Simulation summary

copper substituted for nickel at the (011) twin boundary in MnP-structured NiSi, most compressed Ni substitutional site, solute coverage 1/0.66 nm⁻² by r2SCAN (remark: not checked against measurements) -> bulk-to-segregation-site energy difference for the solute, substitutional in bulk NiSi as reference (negative = exothermic segregation) 0.00 eV